Task: estimate the rev-vdW-DF2 result for the band of the symmetric C-H stretch of CH3 bonded to C (3 modes per cell) at the reacting site after the step N-H* + Hf(NEtMe)4 → N-Hf(NEtMe)3* + HNEtMe on β-Si3N4(0001) functionalized with NH2 at 6.0/nm² and NH at 6.0/nm² (cell area 1.5 nm²) (remark: not checked against measurements; the product may have lower forms).
Answer: IR band intensity per simulation cell (electric field along the surface normal) 19 km/mol

Q: What does HSE06 on r2SCAN+rVV10 geometries give for a free-standing (-111) film of 3 cation layers cut from monoclinic (P21/c) ZrO2 (with 4 H2O taken up on each face per 44 Å² cell) (remark: not checked against measurements; some molecules are loosely bound and turn easily; sensitive to the arrangement of H; the k-mesh can miss a band edge)?
A: The bulk-based electron affinity of the surface with the higher vacuum level is 2.05 eV and the Eea relative to the bulk conduction-band edge (face with the lower vacuum energy) is 1.14 eV.

Q: What does PBE0-D3(BJ)/SMD//B3LYP-D4 give for the aqueous cleavage of the Si-O bond of Si(OH)3-OCH3 (a cluster model of deposited SiO2) by OH⁻ (associative attack at 1 molar etchant, with 3 more water molecules included explicitly) (remark: this method missed its lab check)?
A: The effective activation Gibbs energy at 25 °C (maximum rise above the lowest preceding minimum, reactants included) is 51.9 kJ/mol and the lg(k/s⁻¹) per bond from Eyring theory at 25 °C and c(etchant) = 1 mol/L is 3.7.

Task: estimate the DFT-PBEsol result for antipolar Pbca ZrO2 with a cation-site Al fraction of 6.25% and O-site vacancy fractions of 1.56% compensating plus 1.56% uncompensated (fully relaxed, single Zr30Al2O62 SQS) (remark: not checked against measurements).
Answer: smallest of the three pseudocubic lattice parameters 5.012 Å, middle pseudocubic lattice parameter 5.056 Å and length of the longest pseudocubic cell edge 5.210 Å

Task: estimate the ωB97M-V//r2SCAN+rVV10 result for the reaction La* + 3 F* + 2 THF(g) → La vacancy + LaF3(THF)2(g) at a top La atom (originally bonded to 9 F) on (0001) LaF3 surface (1.33 nm² surface cell) (remark: not checked against measurements).
Answer: overall reaction energy, normalized per atom removed 4.53 eV

Task: estimate the HISS result for a substitutional nitrogen impurity (N_O) in an amorphous oxide of In and Zn in the atomic ratio 1:1 (n-type limit (EF at the CBM), references ½N2 and ½O2) (remark: a learned potential made the glass; not checked against measurements, and a related check on crystals missed).
Answer: standard deviation of the defect formation energy across sites (q = +1) 0.56 eV and standard deviation of the defect formation energy across sites (q = -1) 0.19 eV

Task: estimate the DD-RSH-CAM result for the N_i defect in CuAu-ordered Ga0.5Al0.5As [P-4m2] (atomically ordered alloy) (remark: a lower state may be missing; this method missed its lab check on levels).
Answer: 300 K emission peak width (FWHM) for capture of a VBM hole by the -1 charge state 0.40 eV

Task: estimate the PBEsol + Kubo-Greenwood result for atomic site-swapping disorder in ruthenium monosilicide [Pm-3m] (chemical long-range order 0.51 on a scale from 0 for random to 1 for ordered, stationary atoms, mean over directions) (remark: not checked against measurements; the true value may be far higher, owing to localization; the lattice partly rebuilt itself on relaxing; a cell changed shape, which a film might not allow).
Answer: residual resistivity ρ0 316 μΩ cm